First-principles data

DFT (PBEsol) run on trigonal Al2Mo3Nb3C4 [No. 156] (remark: without LO-TO splitting) finished: highest zone-center phonon frequency = 662 cm⁻¹
r2SCAN meta-GGA run on hexagonal Be3P2 [No. 194] (remark: without LO-TO splitting) finished: highest zone-center phonon frequency = 730 cm⁻¹